Computed values

Formula & System & Method & Remark & Result \\
\hline
adsorbate-free Ru(0001) surface & ordered monolayer of the thiol C7H8S (R-SH → RS* + ½ H2, R = benzyl) & BEEF-vdW on rev-vdW-DF2 geometries & not checked against measurements; a small difference, which magnifies errors & ΔE_rxn per additional molecule for a coverage change from 3.17 to 3.97 nm⁻² (exothermic if negative) -1.6 eV; ΔE_rxn per additional molecule for a coverage change from 3.97 to 4.54 nm⁻² (exothermic if negative) -0.8 eV \\
a 3-atom Ni cluster on monolayer 1T-HfS2 & lowest flat-lying form & r2SCAN+rVV10 & - & shortest intracluster Ni–Ni distance 2.44 angstrom; shortest distance to a surface S atom 2.13 angstrom; net atomic charge summed over the cluster, Bader method 0.54 e; Hirshfeld-partitioned net spin moment on the supported cluster 0.0 μB; adhesion energy relative to the free cluster frozen in its supported geometry (positive = bound) 8.12 eV \\